When the O(C)-As(Si) associate in 4H-silicon carbide (most stable geometry for each charge state) is calculated with DFT-HSE06 (remark: the pair may not be bound; not checked against measurements), the relaxation volume for q = +3, EF at the VBM is 1.7 Å³, the V_rel (q = +3, EF = CBM) is 2.8 Å³, the biaxial strain coefficient of the formation energy ((001) plane, tensile strain positive) in charge state +3, Fermi energy at the valence-band maximum is -112 meV/% and the strain sensitivity of the charged-state formation energy at the VBM, q = +3, uniaxial tensile stress along [100], signed per unit tensile strain is -44 meV/%.